Calculated properties

compound & space group & theory & formation energy per atom [eV/atom] \\
\hline
Zn$_2$In$_2$O$_5$ & #160 & DFT-r2SCAN & -1.66 \\